Simulation summary

With DFT-r2SCAN, we obtain for CuIr in P4/mmm a resistivity times mean free path, ρλ (along c) of 5.523 10⁻¹⁶ Ω m², a Poisson's ratio (Hill average) of 0.362, a longitudinal speed of sound in a polycrystal of 4.650 km/s, a transverse speed of sound in a polycrystal of 2.161 km/s and an elastic Debye temperature of 307.7 K.

With DFT-PBEsol, we obtain for AuPd2CuSn2 in P-3m1 a resistivity times mean free path, ρλ (along c) of 17.33 10⁻¹⁶ Ω m².

With DFT-r2SCAN, we obtain for 4H hexagonal Ag (started as P63/mmc) a resistivity times mean free path, ρλ (along c) of 8.772 10⁻¹⁶ Ω m².

With DFT-PBEsol, we obtain for N1 Ru1 W1 in P4/nmm (on the lattice of ZrWN) a resistivity times mean free path, ρλ (along c) of 26.19 10⁻¹⁶ Ω m².